First-principles data

crystal & space group & method & remark & E_form [eV per atom] \\
\hline
BaSiF & R-3m & HSE & doubtful: it includes the strain energy of another functional's geometry & -2.14 \\